Calculated properties

ordered SrZr₀.₅Hf₀.₅O₃ (Amm2), external pressure of 4 GPa by AM05 → V/N 13.7 Å3/atom
indium copper oxide InCuO (Pma2) by PBE+U → DOS within ~0.4 eV of E_F 0.152 states/eV per atom
In5AlP6 (P-4m2), +2.4% uniaxial strain along [001], other dimensions held by PBE → calculated bandgap 0.59 eV
wurtzite BeTe by LDA → polycrystalline shear modulus in the Voigt-Reuss-Hill approximation 44.10 GPa, VRH-averaged elastic modulus E 108.0 GPa, elastic modulus C11 130.6 GPa, elastic modulus C12 39.16 GPa, elastic modulus C13 25.81 GPa
Ba4Y2ScInSe10 (Cm) by HSE06 → calculated lowest direct bandgap 2.375 eV
Ni2GeSi (Pmn21), +1.5% uniaxial strain along [001] by PBE → DOS within ~0.2 eV of E_F 0.307 states/eV per atom
ordered Sc₀.₈Al₀.₂N (Immm), ε_biax = +4.5% in the (001) plane by MACE-MPA-0 (machine-learned potential) → V/N 11.8 Å3/atom
strontium ruthenium niobium oxide Sr₂RuNbO₆ (P4/mmm) by MACE-MPA-0 (machine-learned potential) → elastic modulus C44 55.56 GPa
CsCl-type AgSc by AM05 → bulk elastic modulus 94 GPa
ordered Ge₀.₂₅Si₀.₇₅O₂ (C2), ε_biax = -2.25% in the (001) plane by HSE06@PBE → calculated lowest direct bandgap 6.635 eV
cubic perovskite AlYO₃ (Pm3̄m) by LDA → elastic modulus C44 160.8 GPa
MnFe₂Pd₂Ni₇ intermetallic (P4mm), +2% equibiaxial strain in (001), other strain components zero by PET-OMat-S (machine-learned potential) → strain energy 10.82 meV/atom, mean in-plane normal stress in the tension-positive convention 6.946 GPa